With r2SCAN+rVV10, we obtain for MoCl5 adsorbed on a full inhibitor layer of CF3C2H4SH (bound by CF3C2H4SH + NH2* → C3H4SF3* + NH3; 3.4 per nm²), less one molecule per cell, on amorphous Si3N4 with 4.3 NH2 and 4.3 NH per 100 Å² of surface (1.16 nm² surface unit cell) (remark: not checked against measurements; one patch of a glass that a learned potential made; the reference layer relaxed to a lower form; the slab has a lower form) an adsorption energy for molecular (undissociated) adsorption, negative if favourable of -1.09 eV.
Calculations on tetrakis(dimethylamido)hafnium adsorbed on a full inhibitor layer of benzaldehyde (bound by benzaldehyde → C7H5O* + ½ H2; 2.0 per nm²), less one molecule per cell, on bare (110) face of tungsten (1.48 nm² surface unit cell) with rev-vdW-DF2//r2SCAN+rVV10 (remark: not checked against measurements) yield an adsorption energy for molecular (undissociated) adsorption, negative if favourable of -1.92 eV.
Calculations on MoO2Cl2 adsorbed on a full inhibitor layer of ethanol (bound by EtOH → C2H5O* + ½ H2; 5.4 per nm²), less one molecule per cell, on bare (0001) face of cobalt (1.47 nm² surface unit cell) with rev-vdW-DF2//r2SCAN+rVV10 (remark: not checked against measurements; the reference layer relaxed to a lower form) yield an adsorption energy for molecular (undissociated) adsorption, negative if favourable of -1.90 eV.
With optB88-vdW//r2SCAN+rVV10, we obtain for bis(ethylcyclopentadienyl)ruthenium adsorbed on a full inhibitor layer of HCOOH (bound by HCOOH → CHO2* + ½ H2; 7.6 per nm²) on bare (0001) face of ruthenium (1.57 nm² surface unit cell) (remark: not checked against measurements) an adsorption energy for molecular (undissociated) adsorption, negative if favourable of -1.05 eV.
Calculations on MoOCl4 adsorbed on Si(100)-2×1:H, with a single H on every dimer atom (1.18 nm² surface unit cell) with HSE06-D3(BJ)//r2SCAN+rVV10 (remark: not checked against measurements; an electron probably moves on adsorption; its electronic state is in doubt) yield an adsorption energy for molecular (undissociated) adsorption, negative if favourable of -0.87 eV.
Calculations on H2O adsorbed on a full inhibitor layer of pyridine (bound by pyridine → C5H4N* + ½ H2; 4.7 per nm²) on bare Cu(111) (1.48 nm² cell) with RPBE//r2SCAN+rVV10 (remark: r2SCAN+rVV10 missed its lab check on layers' densities and losses) yield an adsorption energy for molecular (undissociated) adsorption, negative if favourable of 0.12 eV.
With HSE06-D3(BJ)//r2SCAN+rVV10, we obtain for MoO2Br2 adsorbed on a full inhibitor layer of acetic acid (bound by AcOH + OH* → C2H3O2* + H2O; 3.4 per nm²), less one molecule per cell, on amorphous SiO2 with 4.1 OH/nm² (1.45 nm² surface unit cell) (remark: not checked against measurements; one patch of a glass that a learned potential made; the slab has a lower form) an adsorption energy for molecular (undissociated) adsorption, negative if favourable of -0.91 eV.
Calculations on butanethiol adsorbed on bare Mo(110) (1.12 nm² cell) with RPBE//r2SCAN+rVV10 (remark: not checked against measurements) yield an adsorption energy for molecular (undissociated) adsorption, negative if favourable of -0.73 eV.
With HSE06-D3(BJ)//r2SCAN+rVV10, we obtain for WF6 adsorbed on amorphous HfO2 with 6.7 OH/nm² (1.19 nm² surface unit cell) (remark: not checked against measurements; includes a rearrangement of the surface; one patch of a glass that a learned potential made) an adsorption energy for molecular (undissociated) adsorption, negative if favourable of -2.37 eV.
With rev-vdW-DF2//r2SCAN+rVV10, we obtain for butanethiol adsorbed on Ge(100)-2×1:H, with a single H on every dimer atom (1.28 nm² surface unit cell) (remark: not checked against measurements) an adsorption energy for molecular (undissociated) adsorption, negative if favourable of -0.36 eV.
With ωB97M-V//r2SCAN+rVV10, we obtain for H2O adsorbed on a full inhibitor layer of acetylacetone (enol) (bound by Hacac + OH* → C5H7O2* + H2O; 3.0 per nm²) on hydroxylated monoclinic ZrO2(-111), with 4.5 bridging OH per nm² (1.33 nm² cell) (remark: r2SCAN+rVV10 missed its lab check on layers' densities and losses) an adsorption energy for molecular (undissociated) adsorption, negative if favourable of -0.85 eV.
Calculations on tetrakis(dimethylamido)hafnium adsorbed on a full inhibitor layer of butylphosphonic acid (bound by BuPO3H2 + OH* → PC4H10O3* + H2O; 3.4 per nm²), less one molecule per cell, on amorphous TiO2 with 4.1 OH/nm² (1.46 nm² surface unit cell) with HSE06-D3(BJ)//r2SCAN+rVV10 (remark: not checked against measurements; a better pose may have been missed; one patch of a glass that a learned potential made; the adsorbed precursor has a lower state, perhaps behind a barrier; the reference layer relaxed to a lower form) yield an adsorption energy for molecular (undissociated) adsorption, negative if favourable of -0.70 eV.
With r2SCAN+rVV10, we obtain for tetrakis(dimethylamido)hafnium adsorbed on a full inhibitor layer of butanethiol (bound by BuSH + OH* → C4H9S* + H2O; 4.1 per nm²), less one molecule per cell, on native oxide of molybdenum, modeled as amorphous MoO3 with 4.1 OH per nm² (1.46 nm² surface unit cell) (remark: not checked against measurements; one patch of a glass that a learned potential made) an adsorption energy for molecular (undissociated) adsorption, negative if favourable of -0.98 eV.
With rev-vdW-DF2//r2SCAN+rVV10, we obtain for H2O adsorbed on a full inhibitor layer of (dimethylamino)trimethylsilane (bound by SiMe3(NMe2) + H* → SiC3H9* + C2H7N; 2.7 per nm²) on amorphous Al2O3 with 7.2 OH per nm² (1.11 nm² cell) (remark: r2SCAN+rVV10 missed its lab check on layers' densities and losses; one patch of a glass that a learned potential made; the slab has a lower form) an adsorption energy for molecular (undissociated) adsorption, negative if favourable of -0.74 eV.
With rev-vdW-DF2//r2SCAN+rVV10, we obtain for bis(ethylcyclopentadienyl)ruthenium adsorbed on a full inhibitor layer of methanethiol (bound by MeSH → CH3S* + ½ H2; 6.2 per nm²) on bare TiN(100) (1.78 nm² cell) (remark: not checked against measurements) an adsorption energy for molecular (undissociated) adsorption, negative if favourable of -0.68 eV.
With optB88-vdW//r2SCAN+rVV10, we obtain for tricarbonyl(trimethylenemethane)ruthenium adsorbed on a full inhibitor layer of ethanol (bound by EtOH + OH* → C2H5O* + H2O; 4.7 per nm²), less one molecule per cell, on amorphous Ta2O5 with 4.7 OH/nm² (1.27 nm² surface unit cell) (remark: not checked against measurements; one patch of a glass that a learned potential made; the slab has a lower form) an adsorption energy for molecular (undissociated) adsorption, negative if favourable of -0.80 eV.